DFT results

methylated amorphous SiO$_{2}$ with 2.8 Si-CH$_{3}$/nm² and 1.4 OH/nm² (model of SiOCH), reaction C4H12NSi* + H2 → C4H13NSi + H* at a full inhibitor layer of bis(dimethylamino)dimethylsilane (bound by SiMe2(NMe2)2 + H* → SiC4H12N* + C2H7N; 0.7 per nm²), 1.45 nm² cell, gas at 10 Pa | transition-state theory on rev-vdW-DF2//r2SCAN+rVV10 (remark: r2SCAN+rVV10 missed its lab check on layers' densities and losses; one patch of a glass that a learned potential made; the slab may have a lower form) | log10 of the net rate per site in s⁻¹ at 150 °C, ignoring competing reactions: -26.9 | log10 of the net rate per site in s⁻¹ at 250 °C, ignoring competing reactions: -21.4 | log10 of the net rate per site in s⁻¹ at 350 °C, ignoring competing reactions: -17.6 | log10 of the net rate per site in s⁻¹ at 450 °C, ignoring competing reactions: -14.8